DFT results

WCo2Ni (space group P4/mmm) by PET-OMat-S (machine-learned potential) => volume 11.7 Å3/atom
SiGeS2Se2 (space group No. 74) by LDA => volume 23.5 Å3/atom
ordered Hf0.25Zr0.75Al (space group No. 8) by HSE06 => volume 19.3 Å3/atom
MgHg5Se4Te2 (space group P31m) by PET-OMat-S+D3(BJ) (machine-learned potential) => volume 30.7 Å3/atom